At the r2SCAN level, Ga migration by the vacancy mechanism in MoC [P-6m2] (on C's site, paired with a vacancy of C) (remark: not checked against measurements; activation energies built on it missed their lab check) shows a migration barrier (within the (001) plane) of 2.42 eV, a upper bound on the migration barrier (in all three dimensions) of 4.95 eV and a top of the highest hop in which the guest moves (above the lowest guest-vacancy pair) of 1.63 eV.
According to RPBE on r2SCAN geometries, beryllium diffusing by the vacancy mechanism in Ni$_2$Al$_3$ [#164] (occupying the Al lattice site, associated with a missing Al atom) (remark: not checked against measurements; an upper bound; activation energies built on it missed their lab check) has a migration barrier (within the (001) plane) of 0.92 eV, a upper bound on the migration barrier (in all three dimensions) of 1.02 eV and a top of the highest hop in which the guest moves (above the lowest guest-vacancy pair) of 0.92 eV.
At the RPBE on r2SCAN geometries level, zirconium diffusing by the vacancy mechanism in RuAl [#221] (Zr substituting for Ru together with an Ru vacancy as the initial state, whose lowest-energy solute-vacancy complex places Zr on an Al site) (remark: not checked against measurements; an upper bound; activation energies built on it missed their lab check) shows a migration barrier (in all three dimensions) of 2.32 eV and a top of the highest hop in which the guest moves (above the lowest guest-vacancy pair) of 1.47 eV.
At the RPBE level, diffusion of the pair of substitutional Mo and a vacancy on Ni sites along the (110) twin boundary in MnP-type NiSi (remark: not checked against measurements) shows a migration barrier (along [001]) of 2.16 eV, a migration barrier (along [1-10]) of 2.16 eV, a migration barrier in the easiest direction minus the bulk's of 0.25 eV and a migration barrier in the easiest direction minus the bulk's, plus the segregation energy of -0.60 eV.
According to r2SCAN, Ni migration by the vacancy mechanism in RhAl [Pm-3m] (on Rh's site, paired with a vacancy of Rh) (remark: not checked against measurements; an upper bound; activation energies built on it missed their lab check) has a migration barrier (in all three dimensions) of 3.59 eV and a top of the highest hop in which the guest moves (above the lowest guest-vacancy pair) of 3.00 eV.
At the r2SCAN level, transport of a substitutional Mn atom with an accompanying vacancy on the Al sublattice along the Σ3 (112)[1$\bar{1}$0] symmetric tilt grain boundary of CsCl-prototype IrAl (remark: not checked against measurements) shows a migration barrier (along [1-10]) of 2.40 eV, a migration barrier (along [11-1]) of 3.44 eV, a migration barrier in the easiest direction minus the bulk's of -0.73 eV and a migration barrier in the easiest direction minus the bulk's, plus the segregation energy of -0.26 eV.
According to PBEsol on r2SCAN geometries, Sb migration by the vacancy mechanism in ScAl [Pm-3m] (on Al's site, paired with a vacancy of Al) (remark: not checked against measurements; the whole cell distorts, so it may depend on the cell's size; an upper bound; activation energies built on it missed their lab check) has a migration barrier (in all three dimensions) of 2.57 eV and a top of the highest hop in which the guest moves (above the lowest guest-vacancy pair) of 2.12 eV.
At the optB86b-vdW on r2SCAN geometries level, Hf migration by the vacancy mechanism in Ag [Fm-3m] (on Ag's site, paired with a vacancy of Ag) (remark: not checked against measurements) shows a migration barrier (in all three dimensions) of 0.97 eV, a top of the highest hop in which the guest moves (above the lowest guest-vacancy pair) of 0.97 eV and a solute-vacancy binding energy (positive if they attract) of -0.01 eV.